Task: estimate the rev-vdW-DF2 result for W substituted for one Mo atom 0.1 Å beneath the Mo/Si-terminated tetragonal MoSi2(110) surface (remark: this method missed its lab check on pure metals).
Answer: substitution energy E_sub (W on the Mo site, elemental solid reference states) 0.62 eV and E_segr from a like site at 4.6 Å depth to this site (negative if exothermic) 0.19 eV

Q: What does scalar-relativistic r2SCAN give for an isolated pair of neutral Be and Hf atoms (lowest electronic state found)?
A: The HOMO energy at 0.15 Å is -4.24 eV, the HOMO energy at 0.2 Å is -4.19 eV, the HOMO energy at 0.25 Å is -4.26 eV, the HOMO energy at 0.3 Å is -4.54 eV, the HOMO energy at 0.35 Å is -5.27 eV and the HOMO energy at 0.4 Å is -5.40 eV.

Task: estimate the ωB97M-V//ωB97X-D3(BJ) result for the dipolar dissociation (DD) channel e⁻ + SiH2Cl2 → Cl⁻ + [SiH2Cl]⁺ + e⁻ (gas phase) (remark: not checked against measurements).
Answer: 0 K thermochemical threshold energy 8.95 eV

Q: What does r2SCAN+rVV10//rev-vdW-DF2 give for an adlayer of atomic N on Al/Co-terminated CoAl(110) (0.91 nm² cell) (remark: not checked against measurements; the slab's lower magnetic state isn't used)?
A: The mean energy of formation per adsorbate from N2(g) at 1.1 per nm² is -0.97 eV.

Task: estimate the DFT (r2SCAN) result for a Mo atom (bonded to 1 O at 2.21 Å, 8 Mo at 2.53 to 3.30 Å and 1 Al at 2.78 Å; 2.0 Å from the defect's centre; in the electrode's outer plane) at an O vacancy (1.2 Å outside the electrode's outer plane) in a stack of amorphous Al2O3 sandwiched between Mo(110) electrodes with 6.2 additional O atoms/nm² (remark: one small model of the interface; the stack has a lower, rebuilt form).
Answer: ground-state Bader charge of Mo 0.07 e

Task: estimate the hybrid DFT (HSE06) result for Ar at an interstitial site (Ar(i)) in ferroelectric orthorhombic HfO2 (in the energetically most favorable arrangement on its migration route) (remark: not checked against measurements).
Answer: minimum principal component of the elastic dipole tensor for q = 0 (positive = expansive) 17.3 eV, median of the three elastic dipole tensor eigenvalues for the defect with charge 0 (positive when the crystal tends to expand) 24.5 eV and elastic dipole tensor, max. principal value (q = 0, > 0 for expansion) 35.2 eV

Q: What does RPBE give for the Σ13 (320)[001] symmetric tilt grain boundary in rock-salt HfN (remark: not checked against measurements; the work of separation may be too high; may not be converged)?
A: The separation energy is 1.83 J/m2.

Task: estimate the DFT (r2SCAN) result for a Zn atom (bonded to 5 O; 3.87 Å from the defect) at an O vacancy (charge +2; the missing O was bonded to 2 In, 1 Ga and 1 Zn; nearest metals Zn at 2.5 Å, In at 2.5 Å, Ga at 2.7 Å, In at 2.8 Å and Zn at 3.1 Å) in am-InGaZnO4 (remark: not checked against measurements; a learned potential made the glass; without the cell's charged background, about 0.2 eV higher per unit of positive charge; with the core hole its sign may differ).
Answer: initial-state ΔBE(Zn 1s) vs. the Zn mean in the defect-free film 0.14 eV and Zn 1s binding energy shift without final-state effects, relative to the same atom in the absence of the defect 0.29 eV

Task: estimate the r2SCAN+rVV10 result for Sc-doped wurtzite AlN with Sc on 33.3% of cation sites ((0001)-oriented film at -3% biaxial strain, single Al32Sc16N48 special quasirandom structure) (remark: this method missed its lab check).
Answer: high-frequency dielectric constant perpendicular to the c axis 4.95 and electronic dielectric constant along [0001] 5.15

Q: What does HSE06 ΔSCF on r2SCAN geometries give for Ge on Zr's site next to interstitial O in monoclinic ZrO2 in P21/c (charge 0, on the O site with 4 Zr at 2.15 to 2.27 Å, atom: Zr with 8 O at 2.03 to 2.66 Å, 2.7 Å from the defect) (remark: such values missed their lab check, which had only other elements)?
A: The Zr 3d core-electron binding energy shift (ΔCEBE) relative to the pristine lattice is -0.13 eV.

Task: estimate the r2SCAN on r2SCAN+rVV10 geometries result for one Ar atom in Al3O3N in non-crystalline form (remark: not checked against measurements; a learned potential made the glass).
Answer: solution energy E_sol at the lowest-energy site (gas-phase reference, negative = bound, median over 5 simulation cells) 2.25 eV

Task: estimate the r2SCAN+rVV10//rev-vdW-DF2 result for deposition of solid Mo from gaseous Mo(PF3)6 and H2 by Mo(PF3)6 + 6 H2 → Mo + 4 PF3 + 2 PH3 + 6 HF, with all other species gaseous (remark: this method missed its lab check, putting depositions too far uphill).
Answer: ΔE_elec of reaction 7.16 eV, ΔG_rxn (200 °C, each gas at 1 bar) 2.77 eV, ΔG_rxn (300 °C, each gas at 1 bar) 1.84 eV and ΔG_rxn (400 °C, each gas at 1 bar) 0.93 eV

Q: What does detailed balance with unit sticking on RPBE//rev-vdW-DF2 give for CH3I on Al/Ir-terminated IrAl(110) (remark: the same calculation in rev-vdW-DF2 missed its lab check on binding energies)?
A: The base-10 logarithm of the desorption rate constant in s⁻¹ at 200 °C is 13.2, the base-10 logarithm of the desorption rate constant in s⁻¹ at 300 °C is 13.5 and the base-10 logarithm of the desorption rate constant in s⁻¹ at 400 °C is 13.6.

Task: estimate the r2SCAN+rVV10 result for a 4-atom W cluster on Al(111) (lowest flat-lying form).
Answer: shortest W-W internuclear distance in the cluster 2.40 Å, minimum distance to surface Al atoms 2.54 Å, net spin magnetisation of the cluster by Hirshfeld partitioning 1.5 μB and E_adh (vs. isolated cluster at its as-adsorbed geometry, positive if bound) 10.12 eV

Task: estimate the DFT (r2SCAN) result for an O atom (bonded to 3 Ga at 1.86 to 1.92 Å) (the highest in coupling of 3 such) in a-Ga-Zn-O (cation ratio Ga:Zn = 2:1) (melt-quench model no. 1, without defects) (remark: such values missed their lab check; a learned potential made the glass).
Answer: ¹⁷O quadrupole coupling C_Q (eQV_zz/h) 6.44 MHz and η_Q 0.34

Q: What does r2SCAN+rVV10 give for a free-standing (111) film of 5 cation layers cut from polar orthorhombic (Pca21) Hf0.5Zr0.5O2 (polar axis c, Hf and Zr in alternate planes, at +1.5% biaxial strain, with 1 × (OH⁻ added on the positive face and H⁺ added on the negative face) per 47 Å² cell) (remark: not checked against measurements; sensitive to the arrangement of H; the k-mesh can miss a band edge)?
A: The ionization energy (IE) of the surface toward which the polarization points is 6.55 eV, the ionization energy (IE) at the face with negative polarization charge is 5.86 eV, the χ (P⁺ surface) is 2.51 eV, the electron affinity (negative polarization face) is 1.82 eV and the calculated bandgap (counting any surface states) is 4.04 eV.

Q: What does LC-ωPBE-D3(BJ)/SMD//B3LYP-D4 give for the aqueous cleavage of the Zn-O bond of Zn(OH)(H2O)2-OSn(OH)3 (a cluster model of an oxide of In, Ga, Zn or Sn, such as IGZO or ITO) by HF with H3O⁺ (3 further explicit waters, etchant at 1 mol/L, its parts already together, a path on which the metal first binds the new group) (remark: this method missed its lab check; includes the metal's uptake of water; the metal may hold too few waters; forms with a further bridge, which can be much lower, were left out)?
A: The G_rel of the reactant complex (RC) at 25 °C, with the infinitely separated reactants set to zero is -112.5 kJ mol⁻¹, the ΔG‡(TS1) vs. separated reactants (Zn–F formation, 25 °C) is -105.1 kJ mol⁻¹, the relative free energy ΔG of IM1 at 25 °C (bond still intact, new ligand other than water at the metal centre, separated reactants taken as zero) is -122.8 kJ mol⁻¹, the relative free energy of the second transition structure (H transfer) at 25 °C, with the sum of the isolated reactants set to zero is -105.8 kJ mol⁻¹, the Gibbs free energy of the second intermediate (bond intact, new non-water ligand on the metal) relative to the separated reactants at 25 °C is -119.0 kJ mol⁻¹ and the Gibbs free energy of the product complex relative to the separated reactants at 25 °C is -112.1 kJ mol⁻¹.

Task: estimate the r2SCAN-D4/SMD//B3LYP-D4 with no outer waters result for the binding of C2H7NO to [In(C2H7NO)(H2O)4]³⁺ in water to give [In(C2H7NO)2(H2O)2]³⁺ and 2 H2O (ligand, in any protonation state: ethanolamine) (remark: the same calculation in ωB97M-V/SMD missed its lab check; the method's mean absolute error on like measurements is 8.8 log units).
Answer: log K for binding at 25 °C 7.8

Q: What does optB86b-vdW on r2SCAN geometries give for Mn diffusing by the vacancy mechanism in TiC in Fm-3m, #225 (C-site substitutional–vacancy pair, vacancy also on the C site) (remark: not checked against measurements; a lower path may be missing; activation energies built on it missed their lab check)?
A: The E_m (3D) is 1.44 eV and the maximum saddle-point energy of the dopant-moving jumps, with the lowest dopant–vacancy pair as zero is 0.66 eV.

Task: estimate the hybrid DFT (HSE06) result for In-doped wurtzite GaN with In on 25% of cation sites (0 GPa, Ga36In12N48 quasirandom supercell, single configuration) (remark: not checked against measurements).
Answer: open-circuit LA velocity along c, v_L^D 7.43 km/s

Task: estimate the hybrid DFT (HSE06) result for P at an interstitial site (P(i)) in macedonite (PbTiO3).
Answer: minimum P–O interatomic distance in charge state +5 1.62 Å, minimum P–O interatomic distance in charge state +3 1.68 Å and minimum P–O interatomic distance in charge state -1 1.65 Å

Q: What does rev-vdW-DF2 give for adsorbed NO on Ru(10-11)?
A: The minimum adsorbate–surface N–Ru distance is 1.96 Å, the minimum adsorbate–surface O–Ru distance is 2.14 Å and the length of the N–O bond in the adsorbed state is 1.38 Å.

Q: What does DFT (r2SCAN) give for Mn(i) diffusion in ZnO (path: the lowest for long-range travel, charge +2) (remark: a rival form or path lies close; the supercell may bias an open shell's anisotropy; not checked against measurements)?
A: The biaxial strain sensitivity of the activation energy for migration, (001) plane, tension positive is -12 meV/%, the minimum strain derivative of the migration barrier over orientations, uniaxial stress along [100] (tensile strain positive) is -38 meV/% and the maximum strain derivative of the migration barrier over orientations, uniaxial stress along [100] (tensile strain positive) is 18 meV/%.

Task: estimate the hybrid DFT (HSE06) result for Ge on Al's site next to interstitial H in alpha-Al2O3 in R-3c (charge +1, spin 1/2, about C1 symmetry, nucleus: O with 3 Al at 1.84 to 1.96 Å and 1 Ge at 1.94 Å, 1.94 Å from the atom with the most spin) (remark: this charge is never the stable one).
Answer: ¹⁷O Fermi contact term -144 MHz, A_dip(¹⁷O) (A∥ = A_iso + 2A_dip) -20.6 MHz, ¹⁷O quadrupolar coupling constant C_Q 2.94 MHz, quadrupolar asymmetry parameter η_Q 0.78, site spin magnetisation (Voronoi-cell integration) 0.124 electrons and PAW-sphere s spin population of the atom 0.016 electrons